DFT results

According to r2SCAN+rVV10, the reaction Si-O + HF → Si-F + H-O of one molecule with one Si-O bond in amorphous Si42C10O64 cell representing H-free SiOC with 9 at.% C (lowest found in a search over such bonds) (remark: barely checked against measurements; the glass is a bond-switching model; probably about 0.2 eV too low, to judge by coupled cluster on molecules) has a transition-state energy relative to the gas-phase molecule and pristine glass of -0.04 eV.
According to r2SCAN+rVV10//rev-vdW-DF2, the elementary step Ru(C2H5)* + * → Ru* + C2H5* on Ru(10-11) (remark: this method puts whole depositions too far uphill) has a reaction energy E_rxn, non-interacting separate adsorbates of 0.03 eV.
At the HSE06 ΔSCF on r2SCAN geometries level, the Mo_Hf defect in monoclinic HfO2 (charge +2, atom: Hf with 7 O at 2.03 to 2.22 Å, 4.0 Å from the defect) (remark: such values missed their lab check, which had only other elements; the frozen core may make Hf's shifts 10 to 20% too large) shows a Hf 4f core-electron binding energy shift (ΔCEBE) relative to the pristine lattice of 0.58 eV.
At the HSEsol level, the Li_Ga defect in monoclinic Ga2O3 (in its lowest form at each charge) (remark: not checked against measurements) shows a (0/−) charge transition level above the VBM of 1.29 eV, a d(E_T − E_V)/dp, 0/-1 level of -8 meV/GPa and a pressure coefficient of E_C − ε(0/-1) of 52 meV/GPa.
At the r2SCAN with a full core hole level, an O atom (neighbours Ga at 1.83 Å (which has 5 O), In at 2.08 Å (6 O), In at 2.25 Å (6 O)) in am-InGaZnO4 (defect-free, quenched sample 3, 1 eV broadening, energy scale calibrated to ZnO's measured peak) (remark: not checked against measurements; a learned potential made the glass) shows a peak absorption cross section at the oxygen K edge (1st peak out of 3) of 1.25 Mb, an O K-edge XAS peak cross-section (peak 2 of 3) of 0.59 Mb and a maximum cross-section of the 3rd of 3 peaks in the O K-edge absorption spectrum of 0.58 Mb.
At the rev-vdW-DF2//r2SCAN+rVV10 level, the etch step (*N)2(*NH)Si(NH2) + HF(g) → (*N)2(*NH)SiF + NH3(g) (HF replacing NH2) on NH2/NH-terminated β-Si3N4(0001) (6.0 and 6.0 nm⁻², respectively) (1.50 nm² cell) (remark: not checked against measurements) shows a ΔE_ads before reaction (negative if bound) of -0.73 eV, an energy of reaction between the separated reactants and the separated products of -0.94 eV, a reaction energy before product desorption, relative to the separated reactants of -1.22 eV and a product desorption energy of 0.28 eV.
According to PBEsol ΔSCF on r2SCAN+rVV10 geometries, an N atom (in C5H9N2, which has no bond to the surface; bonded to 3 C; one of 2 alike) of reacted 1,3-dimethylimidazol-2-ylidene (turned into C5H9N2 (with H from the slab, with no bond to the surface)) on silanol-terminated SiO2 (α-cristobalite, (101) face) with 4.9 single ≡Si–OH sites per nm² (coverage 0.61 per nm²) (remark: its lab check passed, but had no case like this; other products may be lower) has an E_B(N 1s) (adsorbate-free surface E_vac = 0, calibrated to one experimental line) of 407.72 eV.
According to rev-vdW-DF2//r2SCAN+rVV10, Zr(NEtMe)4 adsorbed on fluorinated wurtzite ZnO(10-10), with 11.9 F per nm² (coverage 0.50 per nm², intact) (remark: not checked against measurements; the surface is metastable, as it has a lower form; a bond of the surface opens) has a ΔE_ads (negative means binding) of -2.56 eV.